First-principles data

| crystal | theory | highest zone-centre vibration of the computed cell [cm⁻¹] |
|---|---|---|
| GaSb | PBEsol | 218.6 |